Crystal; Functional; Result
monolayer LaOI stacked on monolayer Cu2WS4; HSE06 with r2SCAN's spin-orbit shift; "calculated energy gap of Cu2WS4 2.48 eV; calculated energy gap of LaOI 4.50 eV"
monolayer ZrSe3 stacked on monolayer WTeS; HSE06 with r2SCAN's spin-orbit shift; "calculated energy gap of WTeS 1.65 eV; calculated energy gap of ZrSe3 1.22 eV"
monolayer BiTeI stacked on monolayer BiOI; HSE06 with r2SCAN's spin-orbit shift; "calculated energy gap of BiOI 2.01 eV; calculated energy gap of BiTeI 1.17 eV"
monolayer ZrSSe stacked on monolayer WS2; HSE06 with r2SCAN's spin-orbit shift; "calculated energy gap of WS2 2.04 eV; calculated energy gap of ZrSSe 1.38 eV"